With HSE12, we obtain for HfCuZn₂ (space group F-43m) a K0 of 117 GPa.

With DFT-LDA, we obtain for Ru2GaAl (space group P4/mmm) a K0 of 239 GPa.

With GGA-PBEsol, we obtain for FrMnCl₃ (space group P6₃/mmc) (remark: not the ground state) a K0 of 16 GPa.

With GGA-PBEsol, we obtain for TaNb₂Co₆Ga₃ (space group Immm) a K0 of 219 GPa.

Calculations on BaCaHgF₆ (space group Imm2) with GGA-PBEsol yield a K0 of 79 GPa.

With PET-OMAD-S (machine-learned potential), we obtain for YInSe₂ (space group R-3m) a K0 of 40 GPa.

With GGA-PBEsol, we obtain for V2MoN3 (space group R32) a K0 of 369 GPa.

With PET-OMAD-S+D3(BJ) (machine-learned potential), we obtain for Ag2AlGaO4 (space group P-3m1) (1 + 1 superlattice) a K0 of 166 GPa.

With HSE, we obtain for NbRhNi₂ (space group P4/mmm) a K0 of 247 GPa.

Calculations on BeCaSnSiP4 (space group I-4) with GGA-PBEsol yield a K0 of 67 GPa.

Calculations on LaHgSi (space group P63/mmc) with HSE yield a K0 of 80 GPa.

Calculations on TiAgGa₂ (space group P4/mmm) with MACE-MPA-0 (machine-learned potential) yield a K0 of 104 GPa.

With GGA-PBEsol, we obtain for Hf₂AlSiGe (space group Imm2) a K0 of 138 GPa.

Calculations on Hg₆S₃Se₂Te (space group R3m) with PET-OMat-S (machine-learned potential) yield a K0 of 42 GPa.

With MACE-MPA-0 (machine-learned potential), we obtain for Ba₂SrCu₆Al₃ (space group C2/m) a K0 of 45 GPa.

Calculations on B2 MgY with PET-OMAD-S (machine-learned potential) yield a K0 of 41 GPa. As measured, it has a bulk modulus of 42 GPa (Voigt average from measured stiffnesses).

With PET-OMAD-S (machine-learned potential), we obtain for AgCd₂AlSe₄ (space group I-42m) a K0 of 54 GPa.

Calculations on Ba₂Pd₃Ga (space group Pmm2) with HSE yield a K0 of 49 GPa.

Calculations on Cd₆ZnSe₇ (space group R3m) with GGA-PBEsol yield a K0 of 53 GPa.

Calculations on Zr6AuAg (space group Pm-3) with EAM (force field) yield a K0 of 99 GPa.

With GGA-PBEsol, we obtain for Ba2LaHfO6 (space group C2/m) a K0 of 112 GPa.

Calculations on InB₃N₄ (space group P-43m) with DFT-LDA yield a K0 of 295 GPa.

With PET-OMAD-S (machine-learned potential), we obtain for ScCdPt₂In₂ (space group P-4m2) a K0 of 97 GPa.

With GGA-PBEsol, we obtain for Ca2AuAl7 (space group P-4m2) a K0 of 67 GPa.